Simulation summary

Ba4SnSiS8 (space group Pm) by r²SCAN (remark: doubtful: the cell and its end members may not have kept one structure) => mixing energy relative to Ba2SiS4 and Ba2SnS4 in the P21/m structure 8.274 meV/atom